First-principles data

CsK$_{2}$YNb$_{2}$O$_{8}$ [P$\bar{3}$] was studied in r²SCAN, where its epitaxial strain on 4H-SiC(0001) at the optimal symmetry-conserving lattice match equals 0.1 %, its MCIA on 4H-SiC(0001) (mismatch ≤ 2%) equals 33 Å², its misfit strain for the best simple symmetry-preserving match to 4H-SiC(0001) equals 0.1 % and its lattice mismatch strain on 4H-SiC(0001) (best simple match) equals 0.1 %.